First-principles data

## Rb4GeS4 [P4_2/nmc]
r²SCAN+rVV10 shifted to the HSE06 gap results
ordinary-ray index of refraction at a wavelength of 589 nm: 1.95
refractive index n in the crystallographic c direction at λ = 589 nm: 1.93

## C15H14BrN [Cc]
r²SCAN+rVV10 shifted to the HSE06 gap results
refractive index for 589 nm light polarised at an angle of 4° to the a-axis: 1.61
refractive index approximately perpendicular to (001) at a wavelength of 589 nm: 1.91
nb(589 nm): 2.26

## Fe4O5F3 [P1]
r²SCAN+U shifted to the HSE06 gap results
index of refraction at 589 nm for light polarized 31° from the c-axis: 2.07
refractive index for 589 nm light polarised at an angle of 42° to the a-axis: 2.71
RI at 589 nm (vibration direction 28° from b): 2.57

## CoRh2GeO6 [R3]
r²SCAN+U shifted to the HSE06 gap results
ordinary-ray index of refraction at a wavelength of 589 nm: 2.70
refractive index n in the crystallographic c direction at λ = 589 nm: 2.79

## C24H48N2O2 [P-1]
r²SCAN+rVV10 shifted to the HSE06 gap results
refractive index for 589 nm light polarised at an angle of 55° to the a-axis: 1.60
refractive index for 589 nm light polarised at an angle of 39° to the a-axis: 1.61
index of refraction at 589 nm for light polarized 25° from the c-axis: 1.62

## Na4CuAgAs2 [C2/m]
r²SCAN shifted to the HSE06 gap results
RI (λ = 589 nm, ⊥ ab plane): 2.84
nb(589 nm): 3.01
refractive index n along [100] at λ = 589 nm: 4.04

## BaSrPdO3 [Imm2]
r²SCAN shifted to the HSE06 gap results
refractive index n along [100] at λ = 589 nm: 2.10
nb(589 nm): 2.45
refractive index n in the crystallographic c direction at λ = 589 nm: 2.36

## BaCdZn2F8 [P-1]
r²SCAN shifted to the HSE06 gap results
RI at 589 nm (vibration direction 36° from b): 1.50
RI at 589 nm (vibration direction 54° from b): 1.52
index of refraction at 589 nm for light polarized 34° from the c-axis: 1.52

## Ge3As2P [C2/m]
r²SCAN+rVV10 shifted to the HSE06 gap results
refractive index for 589 nm light polarised at an angle of 5° to the a-axis: 3.84
nb(589 nm): 4.07
refractive index approximately perpendicular to (001) at a wavelength of 589 nm: 4.38

## Ni(BF4)2 [C2/c]
r²SCAN+U+rVV10 shifted to the HSE06 gap results
n(589 nm) nearly ⊥ bc: 1.38
nb(589 nm): 1.40
index of refraction at 589 nm for light polarized 7° from the c-axis: 1.41

## RbAuThTe3 [Cmcm]
r²SCAN+rVV10 shifted to the HSE06 gap results
refractive index n along [100] at λ = 589 nm: 3.46
nb(589 nm): 3.14
refractive index n in the crystallographic c direction at λ = 589 nm: 3.45

## K4CuGe2O7 [P-1]
r²SCAN shifted to the HSE06 gap results
index of refraction at 589 nm for light polarized 29° from the c-axis: 1.57
refractive index for 589 nm light polarised at an angle of 20° to the a-axis: 1.59
RI at 589 nm (vibration direction 42° from b): 1.67